formula; space group; theory; result
MgAg6In5; C2/m; r2SCAN; "Ag 4d orbital occupancy per atom 9.8; occupied Ag 4d band centre relative to E_F -5.13 eV; In 5s orbital occupancy per atom 1.3; occupied In 5s band centre relative to E_F -5.54 eV; In 5p orbital occupancy per atom 2.4; occupied In 5p band centre relative to E_F -3.54 eV"
BiIn2SbO8; Cmmm; r2SCAN; "O 2p orbital occupancy per atom 4.9; band center ε_2p − E_VBM of occupied O states -2.26 eV"